Ni₃CuAl₄ (space group P4/mmm, tetragonal) by PET-OMat-S (machine-learned potential) (remark: without LO-TO splitting) -> top optical phonon 347 cm⁻¹
1T-TaSe₂, on the lattice of HfSe2 by MS2 -> density of states within about 0.2 eV of the Fermi level 0.737 states/eV per atom, mean Fermi velocity 3.933 10⁵ m/s
CoSi (space group P6₃/mmc, hexagonal), started as wurtzite by r2SCAN meta-GGA -> density of states within about 0.2 eV of the Fermi level 0.809 states/eV per atom, energy relative to the P213 structure 732.1 meV/atom
TiHf2NbO8 (space group Pmmm), -2.4% biaxial strain in the (100) plane by DFT (PBEsol) -> volume 11.4 Å³ per atom
chalcopyrite ZnSiAs₂, -3% biaxial strain in the (001) plane, other dimensions held by DFT (PBEsol) (remark: doubtful) -> static permittivity 13.7
SrAl₂ZrO₆ (space group Imm2, orthorhombic), +0.8% biaxial strain in the (001) plane by DFT (PBE) -> energy relative to the unstrained cell 1.076 meV/atom, mean in-plane stress, positive in tension 2.305 GPa
B₄SbAs₂P (space group P4̄2m, tetragonal) by revPBE -> hole mass (harmonic mean over directions) 0.243 m_e
ordered CuIn₀.₂₅Ga₀.₇₅O₂ (space group C2/m, monoclinic), +1.6% biaxial strain in the (001) plane, other dimensions held by DFT-LDA -> calculated smallest direct gap 0.757 eV